- TaIrTe4, sheet: r2SCAN ionization potential (IP) 4.55 eV
- BeZnCdTe3 [Cc]: HSE06 calculated band gap Eg 2.49 eV
- Si5CGe4 [R3m], (11-20) surface plane, 7.5 Å thick layer: LDA workfunction 4.82 eV
- AlSi2TaO8 [I-4m2], neutral silicon vacancy (site 2 of 2), 24-atom simulation cell, with respect to the elemental phases: LDA (remark: doubtful) energy of formation 11.89 eV
- Sn4HfGe3N8 [Pm]: PBE (remark: doubtful: it includes the strain energy of another functional's geometry) enthalpy of formation -0.04 eV atom⁻¹
- gallium(II) selenide (GaSe), neutral gallium vacancy in a sheet, 36-atom supercell at -0.8% equibiaxial in-plane strain, gallium-rich environment: MACE-MPA-0+D3(BJ) (machine-learned potential) energy of formation 2.28 eV
- AgSn2 [Fm-3m], Ga substituting for Sn, 1 in 16: r2SCAN lattice parameter a 6.707 Å, mean distance between the dopant and its 4 nearest neighbours 2.823 Å, change in average atomic volume -1.406 %
- MoCoSi [F-43m]: AM05 largest atomic spin magnetic moment 0.329 μ_B